Simulation summary

| Crystal | Symmetry | Theory | Result |
|---|---|---|---|
| Nb2MoFe | P4/mmm | DFT-r2SCAN | absolute value of the nuclear quadrupole coupling constant of molybdenum 1.74 MHz; frequency of the uppermost Mo NQR line 0.522 MHz; Vzz(Fe) -1.40 ×10²¹ V/m²; EFG asymmetry parameter η at the Fe site 0.00 |
| MgHfZr2C | P4/mmm | DFT-r2SCAN | absolute value of the nuclear quadrupole coupling constant of hafnium 4573 MHz; frequency of the uppermost Hf NQR line 980 MHz; Vzz(Zr) -21.5 ×10²¹ V/m²; EFG asymmetry parameter η at the Zr site 0.05; absolute value of the nuclear quadrupole coupling constant of zirconium 91.5 MHz; frequency of the uppermost Zr NQR line 27.4 MHz |
| Yb3Cu2O4Br2 | I4/mmm | r2SCAN+rVV10 | absolute value of the nuclear quadrupole coupling constant of oxygen 3.52 MHz; frequency of the uppermost O NQR line 1.04 MHz; Vzz(Br) -4.44 ×10²¹ V/m²; EFG asymmetry parameter η at the Br site 0.00; absolute value of the nuclear quadrupole coupling constant of bromine 33.1 MHz; frequency of the uppermost Br NQR line 16.6 MHz |
| ordered Ba0.5Sr0.5Se0.5S0.5 | R3m | r2SCAN+rVV10 | absolute value of the nuclear quadrupole coupling constant of strontium 7.30 MHz; frequency of the uppermost Sr NQR line 1.22 MHz; Vzz(Se) 0.77 ×10²¹ V/m²; EFG asymmetry parameter η at the Se site 0.00; Vzz(S) -0.50 ×10²¹ V/m²; EFG asymmetry parameter η at the S site 0.00 |
| BaIrZnIn2 | P4/mmm | DFT-r2SCAN | absolute value of the nuclear quadrupole coupling constant of zinc 44.1 MHz; frequency of the uppermost Zn NQR line 13.2 MHz; Vzz(In) -36.1 ×10²¹ V/m²; EFG asymmetry parameter η at the In site 0.07; absolute value of the nuclear quadrupole coupling constant of indium 675 MHz; frequency of the uppermost In NQR line 112 MHz |
| HfTi2Pd9 | P4/mmm | DFT-r2SCAN | absolute value of the nuclear quadrupole coupling constant of titanium 2.47 MHz; frequency of the uppermost Ti NQR line 0.530 MHz |
| WFeAl | I4mm | DFT-r2SCAN | absolute value of the nuclear quadrupole coupling constant of aluminum 2.63 MHz; frequency of the uppermost Al NQR line 0.788 MHz |
| VCu3Zn2 | P4/mmm | DFT-r2SCAN | absolute value of the nuclear quadrupole coupling constant of zinc 2.74 MHz; frequency of the uppermost Zn NQR line 0.822 MHz |
| LiBBr4 | P-42c | r2SCAN+rVV10 | absolute value of the nuclear quadrupole coupling constant of boron 0.017 MHz; frequency of the uppermost B NQR line 0.009 MHz; Vzz(Br) 47.2 ×10²¹ V/m²; EFG asymmetry parameter η at the Br site 0.15; absolute value of the nuclear quadrupole coupling constant of bromine 352 MHz; frequency of the uppermost Br NQR line 177 MHz |
| Ti2Ta2Nb3 | C2/m | DFT-r2SCAN | absolute value of the nuclear quadrupole coupling constant of tantalum 841 MHz; frequency of the uppermost Ta NQR line 176 MHz |
| SrZrN2 | R-3m | DFT-r2SCAN | absolute value of the nuclear quadrupole coupling constant of zirconium 16.3 MHz; frequency of the uppermost Zr NQR line 4.89 MHz; Vzz(N) 0.192 ×10²¹ V/m²; EFG asymmetry parameter η at the N site 0.00; absolute value of the nuclear quadrupole coupling constant of nitrogen 0.095 MHz; frequency of the uppermost N NQR line 0.071 MHz |
| Ta6NbRu2 | C2/m | DFT-r2SCAN | absolute value of the nuclear quadrupole coupling constant of ruthenium 74.2 MHz; frequency of the uppermost Ru NQR line 22.3 MHz |
| BiCuO3 | Pnma | DFT-r2SCAN | absolute value of the nuclear quadrupole coupling constant of copper 50.6 MHz; frequency of the uppermost Cu NQR line 26.6 MHz |
| VRu2Rh8 | C2/m | DFT-r2SCAN | absolute value of the nuclear quadrupole coupling constant of ruthenium 17.4 MHz; frequency of the uppermost Ru NQR line 4.99 MHz |
| CaCo4P2 | P4_2/mnm | DFT-r2SCAN | absolute value of the nuclear quadrupole coupling constant of cobalt 24.2 MHz; frequency of the uppermost Co NQR line 4.75 MHz; Vzz(P) 1.58 ×10²¹ V/m²; EFG asymmetry parameter η at the P site 0.85 |
| K2LiInMo3O12 | P2_1 | DFT-r2SCAN | absolute value of the nuclear quadrupole coupling constant of indium 42.4 MHz; frequency of the uppermost In NQR line 6.78 MHz |